According to r2SCAN, quasi-harmonic to first order, tetragonal HfNbO4 (I41md) has a r2SCAN-calculated average linear thermal expansivity at T = 300 K of 0.1 ×10⁻⁶ K⁻¹, a linear thermal expansivity α averaged from 300 K to 1000 K using the r2SCAN meta-GGA of 0.5 ×10⁻⁶ K⁻¹, a mode-averaged Grüneisen parameter at 300 K calculated with the r²SCAN functional of 0.04 and a (∂P/∂T)_V at 300 K (r2SCAN) of 0.10 MPa/K. At the DFT (PBEsol) level, rhombohedral CaNbN2 (R-3m) shows a formation enthalpy of -1.33 eV/atom. According to r2SCAN+rVV10, a (100)-oriented surface of orthorhombic Au2(SeO3)2(SeO4) (Cmc21) has a valence band maximum below the vacuum level of 8.83 eV. At the DFT (r2SCAN) level, a (111)-oriented surface of triclinic Mg4GeN4 (P-1) shows a valence band maximum below the vacuum level of 4.61 eV. At the r2SCAN+rVV10 level, hexagonal CsCd(NO3)Cl2 (P63/mmc) shows a conduction-band effective mass of 2.11 m0. According to revTPSS, Ni7B3 (P63mc) has an average volume per atom of 8.8 Å^3/atom. At the hybrid DFT (HSE06) level, Zn5SeS4 (I-4) shows a calculated direct band gap of 3.21 eV. At the DFT (r2SCAN) level, a (110)-oriented surface of cubic Hf6Ni16Si7 (Fm-3m) (nonmagnetic calculation) shows a surface formation energy of 2.37 J/m². According to r2SCAN+U, monoclinic TiV2O4 (C2/m) has a theoretical density of 4.78 g cm⁻³, a formation energy ΔEcp relative to the most competing phases of 65 meV/atom and a N(EF) of 0.23 per eV per atom. According to r2SCAN, against HSE06's band edges, a substitutional Hg impurity at the Al site in cubic aluminum nitride (Fm-3m) has an acceptor transition level relative to the valence band maximum of 1.50 eV and a deepest defect energy level (above the VBM or below the CBM, whichever is closer) of 1.50 eV. According to hybrid DFT (HSE06), KSCN (Pbcm) has a calculated direct band gap of 5.29 eV. At the r2SCAN+rVV10 level, orthorhombic Y3GaO6 (Cmc21) shows a shear modulus G of 69 GPa and a Young's modulus (Y) of 181 GPa. At the DFT (r2SCAN) level, a (111)-oriented surface of orthorhombic Y2Pd5Zn5 (Pmmm) shows a vacuum work function of 4.11 eV. At the DFT (PBEsol) level, Sc6GeS5 (C2/m) (compare: mixture) shows a volume V from the PBE functional revised for solids (PBEsol) of 17.59 Å^3/atom and a PBEsol formation energy of -1.836 eV/atom. According to DFT (r2SCAN), tetragonal GdMg (P4/mmm) has a shear modulus G of 24 GPa and a Young's modulus (Y) of 61 GPa. At the DFT (r2SCAN) level, trigonal HfMn3 (P3m1) shows a shear modulus G of 83 GPa and a Young's modulus (Y) of 187 GPa.